Simulation summary

formula	space group	system	functional	remark	result
MgCo	Fd-3m	Mn substituting for Co (site 1 of 2), 1 in 12	r²SCAN	doubtful	net spin magnetisation per cell 20.36 μB
trirutile WV2O6	-	Mn_{V}, 1/8 substitution	HSE12s	-	net spin magnetisation per cell 18 μB; largest on-site spin moment 3.755 μB
beta-BeO	-	Pt_{Be}, with 3.12% platinum	r²SCAN	-	net spin magnetisation per cell 2 μB; largest on-site spin moment 1.075 μB
ordered In0.5Al0.5N	Cm, no. 8	V_{In}[0] (site 3 of 3), 32-site supercell	TASK	-	net spin magnetisation per cell 3 μB; largest on-site spin moment 0.626 μB
powellite (CaMoO4)	-	W_{Ca}, 1/4 substitution	LDA	doubtful: the moment doesn't fit the electron count, so bands are partly filled on this k-mesh	net spin magnetisation per cell 1.327 μB; largest on-site spin moment 0.415 μB
K2LiSb	Cmcm	neutral K vacancy, 32-atom cell	DD-r²SCANH	doubtful	net spin magnetisation per cell 1 μB
delafossite CuAlO2	R-3m, no. 166	Be_{Al}, 1/7 substitution	LDA	-	net spin magnetisation per cell 0.998 μB; largest on-site spin moment 0.119 μB
barium selenide BaSe3	Cmcm, no. 63	P_{Se} (5-fold site), 1/24 substitution	r²SCAN+D3(BJ)-ATM	-	net spin magnetisation per cell 1 μB; largest on-site spin moment 0.314 μB
manganese ruthenium nitride Mn7RuN8	P4/mmm, no. 123	two solute atoms far from each other	HSE06	not the ground state	net spin magnetisation per cell 54 μB; largest on-site spin moment 3.790 μB
zinc gallium oxide ZnGa2O4	I4_1/amd, no. 141	Cr_{Zn}, 1/4 substitution	PBEsol	-	net spin magnetisation per cell 3.96 μB
MgLa2TiO6	P21/c	Br substituting for O (site 3 of 3), 1 in 24	r²SCAN+D3(BJ)	-	net spin magnetisation per cell 1 μB; largest on-site spin moment 0.263 μB
ilmenite-type ZnSnO3	R-3	P substituting for Zn, 25% P	r²SCAN	-	net spin magnetisation per cell 1 μB; largest on-site spin moment 0.167 μB